DFT results

GGA-PBEsol gives Zr₆BSnSi [P-62c, #190] an energy relative to the ordered P-6 structure of 21.04 meV per atom.
GGA-PBE gives CuMgCaS₃ [P-62c, #190] an energy relative to the ordered P-6 structure of 31.97 meV per atom.
r²SCAN gives NbVN2 [P-6m2] (remark: doubtful: it includes the strain energy of another functional's geometry) an energy relative to the ordered P-6 structure of 8.486 meV per atom.